Simulation summary

r2SCAN+rVV10 run on amorphous SiCN:H with a hydrogen content of 39 at.% (simulation cell Si36N22C28H54), reaction Si-H + H2S → Si-SH + H2 of one molecule with one Si-H bond, at one 1.49 Å bond picked as typical, with the attacked Si bonded to H at 1.49, N at 1.74, N at 1.75 and C at 1.88 Å, and the leaving H to 1 Si, with the molecule beside it, before it reacts (remark: the glass is a bond-switching model) finished: Bader charge on the attacked Si atom = 2.91 e, QTAIM charge of the leaving H atom = -0.68 e, AIM charge on the sulfur atom from the reactant molecule = -0.07 e, net atomic charge of the transferred H from Bader analysis = -0.04 e